First-principles data

ωB97M-V with measured sublimation enthalpies predicts that the reaction Ni(EtCp)2(g) + 5/3 (CH3)2NNH2(g) → Ni(s) + 7 C2H4(g) + 10/3 HCN(g) (remark: this method missed its lab check) has a reaction enthalpy at 298 K of 5.09 eV.